DFT results

We ran DFT-r2SCAN on a complex of a Ga atom occupying an Al lattice site and a H interstitial defect in α-Al$_{2}$O$_{3}$ (charge +1, C1 symmetry, local vibrational mode: the 3rd highest of 3, a bend or wag of H across its bond to O) (remark: may lie within the host's longitudinal optical band) and found that its fraction of the mode's kinetic energy localized on the defect's H atom is 0.58, its squared amplitude of the normalised mass-weighted eigenvector on one O atom at a distance of 0.99 Å from the defect H is 0.10 and its inclination to the c axis of the motion of the hydrogen atom in the defect is 76 degrees.

When a complex of a Se substitutional and an O interstitial defect in Si (charge +2, Cs symmetry, local vibrational mode: the highest of 2, an asymmetric Si-O-Si stretch) is calculated with DFT-r2SCAN, the fraction of the mode's kinetic energy localized on the defect's O atom is 0.79, the fraction of the mode's kinetic energy on a Si atom 1.59 Å from the defect's O atom is 0.14, the fraction of the mode's kinetic energy on a Si atom 1.64 Å from the defect's O atom is 0.07 and the displacement angle θ relative to ⟨111⟩ (defect O) is 4 degrees.

We ran DFT-r2SCAN on a complex of a Mg atom occupying a Si lattice site and a Mg atom occupying a Si lattice site in 4H-SiC (4H polytype, charge -1, C1 but nearly Cs symmetry, local vibrational mode: the 2nd highest of 3, mostly of atoms other than the defect's Mg, in a phonon gap) (remark: the ground state's spin is unsure) and found that its fraction of the mode's kinetic energy on a C atom 2.09 Å from the defect's Mg atom is 0.60, its fraction of the mode's kinetic energy on a nearby Si atom is 0.06 and its fraction of the mode's kinetic energy localized on the defect's Mg atom is 0.05.

We ran DFT-r2SCAN on a complex of a P atom occupying a Si lattice site and a H interstitial defect in β-Si$_{3}$N$_{4}$ (charge 0, Cs symmetry, local vibrational mode: the highest of 3, mainly a stretch of N-H) and found that its fraction of the mode's kinetic energy localized on the defect's H atom is 0.94, its squared amplitude of the normalised mass-weighted eigenvector on one N atom at a distance of 1.00 Å from the defect H is 0.06 and its inclination to the c axis of the motion of the hydrogen atom in the defect is 90 degrees.

We ran DFT-r2SCAN on C on O's site next to C on O's site in monoclinic HfO2 (P21/c) (charge -2, at a 4-fold site of O and a 3-fold site of O, C1 symmetry, local vibrational mode: the 2nd highest of 2) (remark: may lie within the host's longitudinal optical band) and found that its fraction of the mode's kinetic energy on the other of the two defect C atoms is 0.38, its fractional contribution of one of the defect's two carbon atoms to the kinetic energy of the mode is 0.32, its normalised kinetic energy distribution (KED) weight of the O atom contributing more to the mode out of 2 nearby is 0.08 and its modal KE fraction (nearby O, lower value of 2) is 0.06.

We ran DFT-r2SCAN on antisite N on the O sublattice in sinoite (Si$_{2}$N$_{2}$O) (charge -1, Cs symmetry, local vibrational mode: the highest of 2, an asymmetric Si-N-Si stretch) and found that its fraction of the mode's kinetic energy localized on the defect's N atom is 0.75, its kinetic energy fraction of the mode localized on the larger contributor of the 2 Si neighbors at 1.62 Å from the defect N is 0.09 and its lower of the kinetic energy distribution (KED) fractions for the 2 silicon atoms 1.62 Å from the defect's nitrogen is 0.09.

When a complex of a C atom occupying a Si lattice site and a Ga atom occupying a Si lattice site in low quartz (SiO$_{2}$) (charge -1, C1 symmetry, local vibrational mode: the 3rd highest of 5, in a phonon gap) is calculated with DFT-r2SCAN, the squared amplitude of the normalised mass-weighted eigenvector on one O atom at a distance of 1.33 Å from the defect C is 0.02 and the fraction of the mode's kinetic energy on a nearby Si atom (3rd largest contribution among 3 such atoms) is 0.02.

We ran DFT-r2SCAN on a complex of a Si atom occupying a Ga lattice site and a native N interstitial in gallium nitride GaN (charge 0, Cs symmetry, local vibrational mode: the 2nd highest of 11) and found that its fraction of the mode's kinetic energy localized on the defect's N atom is 0.61, its fractional contribution to the kinetic energy of the mode from one nitrogen atom located 1.45 Å from the defect nitrogen is 0.23, its fraction of the mode's kinetic energy localized on the defect's Si atom is 0.12 and its inclination to the c axis of the motion of the nitrogen atom in the defect is 68 degrees.

When a N interstitial defect in monoclinic Ga$_{2}$O$_{3}$ (charge +2, C1 symmetry, local vibrational mode: the 2nd highest of 2) is calculated with DFT-r2SCAN, the fraction of the mode's kinetic energy localized on the defect's N atom is 0.65, the squared amplitude of the normalised mass-weighted eigenvector on one O atom at a distance of 1.39 Å from the defect N is 0.21 and the squared amplitude of the normalised mass-weighted eigenvector on one O atom at a distance of 1.30 Å from the defect N is 0.09.

We ran DFT-r2SCAN on a complex of a Ti atom occupying a Hf lattice site and a H interstitial defect in hafnon (HfSiO$_{4}$) (charge +1, C1 symmetry, local vibrational mode: the 2nd highest of 4, a bend or wag of H across its bond to O) (remark: may lie within the host's longitudinal optical band) and found that its fraction of the mode's kinetic energy localized on the defect's H atom is 0.84, its squared amplitude of the normalised mass-weighted eigenvector on one O atom at a distance of 0.99 Å from the defect H is 0.05, its fraction of the mode's kinetic energy on a nearby Si atom is 0.04 and its inclination to the c axis of the motion of the hydrogen atom in the defect is 64 degrees.

When a complex of a N atom occupying an O lattice site and a H interstitial defect in zinc oxide ZnO (charge 0, Cs symmetry, local vibrational mode: the 2nd highest of 3, a bend or wag of H across its bond to N) is calculated with DFT-r2SCAN, the fraction of the mode's kinetic energy localized on the defect's H atom is 0.92, the fraction of the mode's kinetic energy localized on the defect's N atom is 0.03, the fraction of the mode's kinetic energy on a Zn atom 2.03 Å from the defect's N atom is 0.02 and the inclination to the c axis of the motion of the hydrogen atom in the defect is 84 degrees.

We ran DFT-r2SCAN on a complex of a Mg atom occupying a Zn lattice site and a H interstitial defect in monoclinic indium gallium zinc oxide InGaZnO$_{4}$ (#10) (Ga and Zn ordered in rows, charge +1, C1 symmetry, local vibrational mode: the 2nd highest of 3, a bend or wag of H across its bond to O) and found that its fraction of the mode's kinetic energy localized on the defect's H atom is 0.89 and its squared amplitude of the normalised mass-weighted eigenvector on one O atom at a distance of 0.97 Å from the defect H is 0.06.

We ran DFT-r2SCAN on a complex of a N substitutional and a Si substitutional in Ge (at the measured lattice, charge +1, C3v symmetry, local vibrational mode: the 3rd highest of 4, shared by the defect's N and Si, 2-fold degenerate) and found that its fraction of the mode's kinetic energy localized on the defect's N atom is 0.37, its fraction of the mode's kinetic energy localized on the defect's Si atom is 0.28, its largest single-atom fractional contribution to the mode kinetic energy among the 3 Ge neighbors 2.48 Å away from the Si of the defect is 0.05, its squared amplitude of the normalized mass-weighted eigenvector on a Ge atom 2.48 Å from the defect Si, 2nd largest of 3 such values is 0.04, its 3rd largest fractional contribution to the mode kinetic energy among the 3 Ge neighbors 2.48 Å away from the Si of the defect is 0.04 and its largest single-atom fractional contribution to the mode kinetic energy among the 3 Ge neighbors 2.20 Å away from the N of the defect is 0.03.

When N on O's site next to W on Hf's site in HfZrO4 (Pc) (polar orthorhombic phase, Hf and Zr in alternate (001) planes, charge +1, at a 3-fold site of O, C1 symmetry, local vibrational mode: the only one, mainly a stretch of W-N) is calculated with DFT-r2SCAN, the fraction of the mode's kinetic energy localized on the defect's N atom is 0.88 and the fraction of the mode's kinetic energy on a W atom 1.76 Å from the defect's N atom is 0.04.

When Ga on In's site next to interstitial H in bixbyite In2O3 (Ia-3) (charge +1, C1 symmetry, local vibrational mode: the 3rd highest of 4, a bend or wag of H across its bond to O) is calculated with DFT-r2SCAN, the fraction of the mode's kinetic energy localized on the defect's H atom is 0.94, the squared amplitude of the normalised mass-weighted eigenvector on one O atom at a distance of 0.98 Å from the defect H is 0.04 and the displacement angle θ relative to ⟨110⟩ (defect H) is 4 degrees.